We ran HSE06 hybrid DFT on wolframite-type O4ScTa and found that its calculated direct band gap is 5.837 eV.
When Sb substituting for Te in Na3TeF (space group R-3m) (1 in 7) is calculated with r2SCAN meta-GGA, the lattice constant a is 6.603 Å, the unit-cell edge length c is 8.081 Å, the mean dopant–neighbour distance over the 12 closest atoms is 3.317 Å and the relative change in volume per atom is 0.653 %.
We ran r2SCAN meta-GGA on the (10-10) surface of hexagonal Ga3Mg2Pd (space group P6_3/mmc) (thickness t = 4.5 Å) (remark: doubtful) and found that its WF is 3.92 eV.
We ran vdW-DF-cx on the (100) surface of Ta4WC5 (space group C2/m) (4.5 Å film) and found that its WF is 4.21 eV.
We ran r²SCAN+SOC on the (001) surface of orthorhombic Ru6SbTi5 (space group Immm) (thickness t = 6.5 Å) and found that its WF is 4.70 eV.
When the (110) surface of monoclinic O2Ru (space group C2/m) (thickness t = 9.0 Å) is calculated with TM (remark: doubtful: it includes the strain energy of another functional's geometry), the E_surf is 1.86 J m-2.
When the (10-11) surface of rhombohedral In2Mg3Ni2 (space group R-3m) (thickness t = 11.5 Å) is calculated with r2SCAN meta-GGA (remark: doubtful: the cells may differ in a second way, such as a distortion that only some of them made, so their differences needn't come from the stated change), the WF is 3.47 eV.
We ran GGA-PBEsol on trigonal CdS2Se4Zn5 (space group P31m) and found that its elastic-constant Debye temperature TD is 270.6 K.
When orthorhombic Hf3InTi (space group Cmcm) is calculated with r²SCAN+rVV10, the average DOS within approximately ±0.4 eV of the Fermi level is 0.924 states/eV per atom.
When the (010) surface of monoclinic MgTe3Zn2 (space group Cc) (thickness t = 13.2 Å) is calculated with DFT-LDA, the E_vac − E_CBM is 3.70 eV.
We ran r2SCAN meta-GGA on tetragonal AgAuCaPd (space group I-4m2) and found that its average DOS within approximately ±0.4 eV of the Fermi level is 0.267 states/eV per atom.
When the (100) surface of CaMgSb2 (space group Pmmn) (4.4 Å film) is calculated with r²SCAN+D3(BJ), the E_vac − E_CBM is 3.88 eV.
We ran HSE06 hybrid DFT on the (10-10) surface of Ni5Al (space group P-62m) (14.9 Å film) (remark: doubtful) and found that its WF is 4.20 eV.
We ran PET-OMat-S (machine-learned potential) on the (100) surface of tetragonal Ga3In (space group I4/mmm) (thickness t = 4.1 Å) and found that its E_surf is 0.55 J m-2.
We ran HISS+SOC on triclinic Al5As4Ga2InSb4 (space group P1) and found that its atomic volume is 26.9 Å³ per atom.
When the (100) surface of tetragonal InPt2U2 (space group P4/mbm) (thickness t = 11.5 Å) is calculated with PBEsol+D3(BJ)-ATM (remark: not the ground state), the WF is 3.32 eV.
When a neutral F vacancy (site 2 of 3) in Rb4KF5 (space group Immm) (30-atom cell) is calculated with r2SCAN meta-GGA, the total spin moment per cell is 1 μ_B and the highest spin moment of any atom is 0.021 μ_B.
We ran r2SCAN meta-GGA on Hg substituting for Al (site 4 of 6) in ScAl3N4 (space group P3m1) (1 in 18) and found that its lattice constant a is 3.215 Å, its unit-cell edge length c is 20.74 Å, its mean dopant–neighbour distance over the 4 closest atoms is 2.284 Å and its relative change in volume per atom is 2.074 %.
When monoclinic Co2Ni3Pt4 (space group C2/m) is calculated with GGA-PBEsol, the net spin moment is 0.78 Bohr magnetons per atom.
We ran GAM on the (110) surface of MgTiIrGa (space group F-43m) (10.9 Å film) and found that its WF is 3.83 eV.
When tetragonal MnNi5P (space group P4/mmm) is calculated with PBEsol+DMFT, the largest persistent d-electron local moment in the paramagnet is 3.644 μ_B and the largest instantaneous d-shell moment m_inst is 3.785 μ_B.
When tetragonal InPt2Sc3 (space group P4/mmm) is calculated with vdW-DF2 (remark: doubtful: it includes the strain energy of another functional's geometry), the E_f is -0.93 eV/atom.
When a sheet of InGaSSe (space group P3m1) (2 layers) is calculated with HSE06+D3, the calculated direct band gap is 2.066 eV and the hole effective mass (harmonic mean over directions) is 3.834 m₀.
When monoclinic C6Ge4Si3Sn3 (space group Cm) is calculated with PET-MAD-S 1.6 (machine-learned potential), the E_f is 0.50 eV/atom.